| Compound | Symmetry | Case | Theory | Remark | Result |
|---|---|---|---|---|---|
| NiSi₂ | Fm3̄m, cubic | free-standing 0.72 nm thick (100) film, conduction along [011] at 300 K, 5 layers of atoms, each face ending in silicon | PBEsol on rescaled r2SCAN geometries | not checked against measurements | width-normalized ballistic conductance 9.21 G₀/nm; Sharvin conductance per unit area 0.993 ×10¹⁵ S/m²; ratio of ballistic conductance per cross-sectional area to that of the bulk 1.70; bulk-normalized conductivity (CRTA, same τ as bulk) 2.16 |
| SnH₃(SH) → SnH₃ + SH (gas phase) | - | - | CCSD(T)//ωB97X-D3(BJ) | not checked against measurements | bond dissociation energy (BDE) at 0 K 3.09 eV |
| amorphous In-Ga-Zn oxide (In:Ga:Zn = 1:3:6) | - | Zn atom (bonded to 5 O; to 4 O without the defect; 2.51 Å from the defect) at interstitial H (charge +1; as a hydroxyl; nearest metals Zn at 2.4 Å, Zn at 2.5 Å, Zn at 2.6 Å, Zn at 2.8 Å and Zn at 2.9 Å) | HSE06 on r2SCAN geometries | such values missed their lab check; a learned potential made the glass; includes a lasting rearrangement of the glass | QCC C_Q for Zn-67 21.2 MHz |
| Si₂₂C₂₂O₃₃H₆₆ supercell representing low-k OSG (SiCOH) with one terminal methyl per Si | - | reaction Si-O + HF → Si-F + H-O of one molecule with one Si-O bond, a single typical 1.63 Å bond between the attacked Si (bound to 3 O, 1 C) and the leaving O (bound to 2 Si, bond angle 148°) | r2SCAN on r2SCAN+rVV10 geometries | the same calculation in r2SCAN+rVV10 missed its lab check on reaction energies; the glass is a bond-switching model | net reaction energy E_rxn (reference: molecule in vacuum and empty glass matrix, negative values favorable) -0.23 eV |
| bare Ir(111) | - | N atom (in C2H6N; bonded to 2 C, and to Ir of the surface) of reacted ZrCp(NMe2)3 (split into C9H17N2Zr (on Ir) and C2H6N (on Ir)), coverage 0.98 per nm² | r2SCAN ΔSCF on r2SCAN+rVV10 geometries | not checked against measurements; other products may be lower | N 1s binding energy plus the adsorbate-free surface's work function, minus the 1s binding energy of N bonded to 2 C and Zr in gas-phase ZrCp(NMe2)3 0.49 eV; initial-state part of the N 1s shift (relative to N bonded to 2 C and Zr in gaseous ZrCp(NMe2)3, after adding the adsorbate-free surface's work function) 3.44 eV; final-state (screening) part of the N 1s shift (relative to N bonded to 2 C and Zr in gaseous ZrCp(NMe2)3, after adding the adsorbate-free surface's work function) -2.95 eV |
| amorphous ternary oxide containing indium and zinc in a mole ratio of 2 to 1 | - | In atom (bonded to 4 O at 2.03 to 2.18 Å), defect-free, melt-quenched sample 1 | LAK on r2SCAN geometries | such values missed their lab check, which had only other elements; a learned potential made the glass | ¹¹⁵In nuclear quadrupole coupling constant (C_Q) -281 MHz |
| non-crystalline In–Ga–Zn oxide with [In]:[Ga]:[Zn] = 3:1:1 | - | O atom (bonded to 3 In and 1 Ga; 2.97 Å from the defect) at an O vacancy holding one H (charge +1; as H on metal; the missing O was bonded to 2 In and 1 Ga; nearest metals Ga at 1.6 Å, In at 2.2 Å, In at 2.6 Å, In at 3.2 Å and In at 3.6 Å) | DFT-r2SCAN | not checked against measurements; a learned potential made the glass; without the cell's charged background, about 0.2 eV higher per unit of positive charge; with the core hole its sign may differ | O 1s XPS binding energy shift (initial-state approximation) referenced to the mean of all O sites in the defect-free film 1.06 eV; initial-state O 1s core-level binding energy shift relative to the same atom in the defect-free structure 0.20 eV |
| α-cristobalite SiO₂(101) slab with single (Q3) silanols at a coverage of 4.9 nm⁻² | - | O atom (in C6H20HfN3O3Zr; bonded to H and Zr; accepting an H bond from O) of the adsorbed product of the step Zr-O-H* + Hf(NMe2)4 → Zr-O-Hf(NMe2)3* + HNMe2 (earlier: ZrCl4 binds at O-H and loses Cl as HCl, then H2O replaces the grafted group's Cl with OH, releasing HCl (three times)), coverage = 0.61/nm2 | r2SCAN ΔSCF on r2SCAN+rVV10 geometries | not checked against measurements; the product may have lower forms | O 1s CLS relative to O coordinated to 2 H in an isolated H₂O molecule -2.10 eV; initial-state part of BE(O 1s) − BE(1s of O bonded to 2 H in H₂O gas) 0.59 eV; screening term in ΔEB(O 1s) relative to O bound to 2 H in H₂O(g) -2.69 eV |